According to r²SCAN, Cs₂Ti₂TeSe₃ (P1, triclinic) has an isotropic aggregate V_S of 1.245 km s⁻¹ and an elastic Debye temperature θ_D of 123.4 K.
At the PET-OMat-S (machine-learned potential) level, Zr₅TiN (Cm, monoclinic) shows an isotropic aggregate V_S of 2.690 km s⁻¹ and an elastic Debye temperature θ_D of 331.2 K.
At the r²SCAN level, HfZr3GaSi (C2) shows an isotropic aggregate V_S of 3.233 km s⁻¹ and an elastic Debye temperature θ_D of 395.0 K.
At the MEAM (force field) level, Mn3Fe9CoNi2 (Cm) shows an isotropic aggregate V_S of 2.503 km s⁻¹ and an elastic Debye temperature θ_D of 369.4 K.
At the PET-OMat-S (machine-learned potential) level, RhAg₅Au₃ (Imm2, orthorhombic) shows an isotropic aggregate V_S of 1.489 km s⁻¹ and an elastic Debye temperature θ_D of 193.3 K.
At the PET-OMAD-S (machine-learned potential) level, Hf2TaNb3W2Si4 (Pm) shows an isotropic aggregate V_S of 2.712 km s⁻¹ and an elastic Debye temperature θ_D of 357.8 K.
According to GGA-PBEsol, Hf₂SiGe (P4/mmm, tetragonal) has an isotropic aggregate V_S of 2.128 km s⁻¹ and an elastic Debye temperature θ_D of 266.2 K.
At the r²SCAN level, Cd₄SeTeS₂ (Amm2, orthorhombic) shows an isotropic aggregate V_S of 1.722 km s⁻¹ and an elastic Debye temperature θ_D of 188.9 K.
At the MACE-MPA-0 (machine-learned potential) level, HfTi3Ni4Si4 (P-43m) shows an isotropic aggregate V_S of 3.448 km s⁻¹ and an elastic Debye temperature θ_D of 466.0 K.
According to PET-OMAD-S (machine-learned potential), BaPt₂Cu₂Au (Cccm, orthorhombic) has an isotropic aggregate V_S of 1.814 km s⁻¹ and an elastic Debye temperature θ_D of 229.5 K.
At the r²SCAN level, Cu2Sb-type manganese aluminum germanide shows an isotropic aggregate V_S of 3.577 km s⁻¹ and an elastic Debye temperature θ_D of 480.1 K.
According to MACE-MPA-0 (machine-learned potential), La4Pd3PtSi4 (C2) has an isotropic aggregate V_S of 1.860 km s⁻¹ and an elastic Debye temperature θ_D of 220.2 K.
According to GGA-PBEsol, HgZn₂Se₃ (Cc, monoclinic) has an isotropic aggregate V_S of 1.885 km s⁻¹ and an elastic Debye temperature θ_D of 217.4 K.
According to PET-OMat-S (machine-learned potential), Mg₂CrFeAl₂O₈ (Imm2, orthorhombic) (remark: not the ground state) has an isotropic aggregate V_S of 4.252 km s⁻¹ and an elastic Debye temperature θ_D of 651.5 K.
According to MACE-MPA-0 (machine-learned potential), Mn₂Ni₂PdCu (I4/mmm, tetragonal) has an isotropic aggregate V_S of 2.220 km s⁻¹ and an elastic Debye temperature θ_D of 316.2 K.
At the MACE-MPA-0 (machine-learned potential) level, Cs₂Rb₂Cd₄SbAs₃ (I4mm, tetragonal) shows an isotropic aggregate V_S of 1.406 km s⁻¹ and an elastic Debye temperature θ_D of 143.5 K.
According to PET-OMat-S (machine-learned potential), V₃SnGe₅ (C2, monoclinic) has an isotropic aggregate V_S of 3.220 km s⁻¹ and an elastic Debye temperature θ_D of 424.9 K.
According to EAM (force field), W2Cu5Pt7Ni2 (I-42m) (remark: doubtful: it relaxed to a cell whose proportions differ from the given one's by over 8%) has an isotropic aggregate V_S of 1.645 km s⁻¹ and an elastic Debye temperature θ_D of 232.7 K.
According to PET-OMat-S (machine-learned potential), Sc₉Bi₃C₂N (P3̄m1, trigonal) has an isotropic aggregate V_S of 2.988 km s⁻¹ and an elastic Debye temperature θ_D of 370.8 K.
At the SevenNet-0 (machine-learned potential) level, BaSr₂Mg₃O₆ (C2, monoclinic) shows an isotropic aggregate V_S of 3.017 km s⁻¹ and an elastic Debye temperature θ_D of 394.4 K.
At the PET-MAD-S 1.6 (machine-learned potential) level, Ag₃PdAu₂Sn₈ (Pm, monoclinic) shows an isotropic aggregate V_S of 1.427 km s⁻¹ and an elastic Debye temperature θ_D of 167.3 K.
According to PET-OMAD-S (machine-learned potential), CdHg₂Te₃ (Cmc2₁, orthorhombic) has an isotropic aggregate V_S of 1.252 km s⁻¹ and an elastic Debye temperature θ_D of 129.1 K.
At the PET-OMAD-S+D3(BJ) (machine-learned potential) level, La8P8Se7S (Pm) shows an isotropic aggregate V_S of 2.069 km s⁻¹ and an elastic Debye temperature θ_D of 241.6 K.
According to GGA-PBEsol, Ba₃Ni₂O₆ (I4/mmm, tetragonal) has an isotropic aggregate V_S of 2.775 km s⁻¹ and an elastic Debye temperature θ_D of 379.1 K.
At the r²SCAN level, CsRb₃Sr₄Sb₄ (I4mm, tetragonal) shows an isotropic aggregate V_S of 1.399 km s⁻¹ and an elastic Debye temperature θ_D of 129.3 K.
According to PET-OMAD-S (machine-learned potential), MgZn₃Mo₄O₁₆ (C2, monoclinic) has an isotropic aggregate V_S of 2.446 km s⁻¹ and an elastic Debye temperature θ_D of 372.0 K.
According to PET-OMat-S (machine-learned potential), Sc₄PAsBiSb (Imma, orthorhombic) has an isotropic aggregate V_S of 2.563 km s⁻¹ and an elastic Debye temperature θ_D of 299.4 K.
According to SevenNet-l3i5 (machine-learned potential), CsRbBr2F2 (Cmcm) has an isotropic aggregate V_S of 1.276 km s⁻¹ and an elastic Debye temperature θ_D of 135.7 K.
According to r²SCAN, Ag₃Pd₂Sn (C2, monoclinic) has an isotropic aggregate V_S of 1.744 km s⁻¹ and an elastic Debye temperature θ_D of 227.5 K.
According to PET-MAD-S 1.6 (machine-learned potential), Hf₂Ti₂P₅ (C2/m, monoclinic) has an isotropic aggregate V_S of 3.624 km s⁻¹ and an elastic Debye temperature θ_D of 454.9 K.
According to HSEsol, Sc₄As₂PSe (P4/mmm, tetragonal) has an isotropic aggregate V_S of 3.844 km s⁻¹ and an elastic Debye temperature θ_D of 471.9 K.
At the MACE-MPA-0 (machine-learned potential) level, Ca₄In₂Ga₂PN₃ (I4mm, tetragonal) shows an isotropic aggregate V_S of 2.476 km s⁻¹ and an elastic Debye temperature θ_D of 306.5 K.